Task: estimate the GGA-PBEsol result for Ti$_{2}$CdMgN$_{4}$ (Pc, No. 7) (remark: doubtful: the cell and its end members may not have kept one structure).
Answer: alloy formation enthalpy from the Pna21 parent compounds CdTiN$_{2}$ and MgTiN$_{2}$ 24.74 meV per atom